Task: estimate the HISS result for V_O defect in the interface region of Si4O5N2 on Si(001) (at a depth of 3.4 Å in amorphous Si4O5N2 from interface 2, 2-fold coordinated by Si) (remark: one site in one model; a metastable level in HSE06; the same calculation in HSE06 missed its lab check).
Answer: transition level above valence band of Si (+2/+1) 0.23 eV

Task: estimate the DFT-r2SCAN result for a Si dangling bond (backed by three Si, a centre of the Pb family) near the interface of SiO2 on Si(110) (1.0 Å into the Si from interface 1) (remark: one site in one model; one charge is only metastable; the same calculation in HSE06 failed its lab check).
Answer: transition level above valence band of Si (+1/0) -0.13 eV